Computed values

At the rev-vdW-DF2 level, N–Si bond cleavage in adsorbed SiN on Rh(211), leaving N* and Si* (remark: this method missed its lab check) shows an activation barrier from the adsorbed reactant of 0.77 eV.

At the DFT (PBEsol) level, tetragonal (P42/nmc) ZrO2 with Sc on 6.25% of the cation sites and compensating vacancies on 1.56% of the O sites (clamped to the polar phase's (111) plane at +1% biaxial strain, in its own lowest orientation, one quasi-random Zr30Sc2O63 cell) (remark: the same calculation in r2SCAN+rVV10 missed its lab check) shows a mean static permittivity (at fixed strain) of 51.4, a static permittivity normal to the film (at fixed strain, with its fourfold axis at about 55° to the film's normal) of 37.0, a lowest principal static permittivity (at fixed strain) of 20.6, a middle principal static permittivity (at fixed strain) of 48.5 and a highest principal static permittivity (at fixed strain) of 85.1.

According to B2GP-PLYP-D3(BJ)//ωB97X-D3(BJ), the gas-phase dissociative ionization e⁻ + GeMe3(OMe) → GeMe2(OMe) + CH3⁺ + 2 e⁻ (remark: not checked against measurements) has a thermochemical threshold energy at 0 K of 13.14 eV.

According to harmonic transition-state theory on optB88-vdW//rev-vdW-DF2, chlorine transfer from adsorbed bis(cyclopentadienyl)scandium chloride to adsorbed AlCl3 giving surface-bound ScCp2 and AlCl4 on Al3Sc(111) terminated by aluminum and scandium (remark: the same calculation in rev-vdW-DF2 missed its lab check on barriers; further bonds break past the saddle) has a log10 of the forward rate constant in s⁻¹ (200 °C, per site at unit coverages) of 5.5, a log10 of the forward rate constant in s⁻¹ (300 °C, per site at unit coverages) of 6.8, a log10 of the forward rate constant in s⁻¹ (400 °C, per site at unit coverages) of 7.7 and a log10 of the backward rate constant in s⁻¹ (300 °C, per site at unit coverages) of 13.1.